Calculated properties

Crystal & Space group & Case & Functional & Remark & Mean lateral strain ε_lat [%] \\
\hline
Ca2Cu & Pnma & +2.4% uniaxial strain along [100] & PBEsol & doubtful & -0.486 \\
CdHgSSe & R3m & uniaxial strain ∥ [0001]: -0.5% & PBEsol & - & 0.156 \\